NaTlS2 in C2/m | r²SCAN | calculated band-gap energy 1.04 eV